crystal	symmetry	system	functional	remark	electron effective mass [m0]	experiment
orthorhombic ordered MoS<sub>0.5</sub>Se<sub>1.5</sub>	Pmn2<sub>1</sub>	-2.4% biaxial strain in the (001) plane	r2SCAN+D3(BJ)	doubtful	0.50	-
Ga5P3As2	R3m	-1.5% uniaxial strain along [1-100]	GGA-PBE	-	0.07	-
trigonal potassium dichloroargentate	P-3m1	on the lattice of RbAgCl2	GGA-PBEsol	-	0.37	-
orthorhombic Mg<sub>2</sub>HgO<sub>3</sub>	Immm	-	mBJ	-	0.33	-
cubic barium zirconate	-	-	RPBE	-	0.53	-
KBiHf2O6	P4/mmm	-	GGA-PBE	-	0.45	-
CrScF5	Immm	-	RPBE	doubtful: the gap is so narrow that the bands may be inverted	1.76	-
cubic K2SeBr6	Fm-3m	-	GGA-PBE	-	0.39	-
tetragonal YScGaN<sub>3</sub>	I4mm	-	GGA-PBE	doubtful	0.27	-
PbTiBr6	-	sheet, +1.6% uniaxial strain along a shortest lattice vector	GLLB-SC	doubtful	3.35	-
tetragonal lithium indium oxide	P4/nmm	-	PBE+D3(BJ)	-	0.43	-
CdSSe4	Pmn21	+0.8% uniaxial strain along [100]	DFT-LDA	-	0.37	-
B-Nb2O5	C2/c	-	GGA-PBE	-	1.20	Nb2O5 (α): electron mass 4 m_e (oxygen-deficient, n-type, Seebeck effect)
CdI2-type magnesium chloride	-	+1.5% biaxial strain in the (0001) plane	DFT-LDA	-	0.35	-
tetragonal NaH<sub>2</sub>N	I-4	at 2 GPa	GGA-PBEsol	-	0.45	-
orthorhombic ordered PbS<sub>0.25</sub>Se<sub>0.75</sub>	Pmm2	-	GLLB-SC	doubtful	0.18	-